Crystal & Symmetry & Method & Unscreened plasma frequency [eV] & r.m.s. Fermi speed [×10⁵ m/s] & ρ_0λ product [×10⁻¹⁶ Ω m²] & Smallest intraband plasma frequency [eV] & Largest principal plasma frequency [eV] & Figure of merit ρλ along the optimal transport axis [×10⁻¹⁶ Ω m²] \\
\hline
Sc3Cu2 & P4/mbm & r2SCAN & 2.53 & 2.27 & 19.3 & 2.22 & 3.05 & 14.5 \\
Sr2Ag3Ga5 & P-4m2 & r2SCAN & 5.19 & 7.99 & 15.3 & 3.34 & 5.90 & 12.1 \\